Task: estimate the PBEsol result for ordered Na0.5Cs0.5BaCl3 (R3).
Answer: elastic modulus C33 19.75 GPa, elastic modulus C44 6.81 GPa, Poisson's ratio (Voigt–Reuss–Hill average) 0.359, polycrystalline longitudinal sound velocity 2.862 km s⁻¹, polycrystalline shear wave velocity 1.341 km s⁻¹ and Debye temperature from elastic constants 136.5 K